Computed values

transition-state theory on HSE06-D3(BJ)//r2SCAN+rVV10 run on a-SiO2 with a surface OH coverage of 4.1 per nm², reaction O-H* + Mo(PhEt)2 → O-Mo(PhEt)(PhEt·H)* (Mo(PhEt)2 = bis(ethylbenzene)molybdenum) at a full inhibitor layer of butylphosphonic acid (bound by BuPO3H2 + OH* → PC4H10O3* + H2O; 3.4 per nm²), less one molecule per cell,, 1.45 nm² cell, gas at 10 Pa (remark: not checked against measurements; a spectator ligand has slipped on or left its metal; an unconfirmed saddle; one patch of a glass that a learned potential made; the slab has a lower form; with estimated vibrations) finished: log10 of the net turnover frequency in s⁻¹ at 150 °C, neglecting competing reactions = -30.3, log10 of the net turnover frequency in s⁻¹ at 250 °C, neglecting competing reactions = -24.9, log10 of the net turnover frequency in s⁻¹ at 350 °C, neglecting competing reactions = -21.2